First-principles data

Li2TlCl3, (010) film, about 8 Å thick (on the ordered crystal's own axes)
functional: HISS+SOC
CBM depth below vacuum: 2.97 eV

ScOI (space group C2/m), sheet, 2 layers
functional: LAK
CBM depth below vacuum: 3.52 eV

SiP, sheet
functional: r²SCAN+rVV10
CBM depth below vacuum: 4.52 eV

Na₃TaS₄(100) surface (space group I4̄2m), 9.2 Å film
functional: DFT-PBEsol
CBM depth below vacuum: 3.92 eV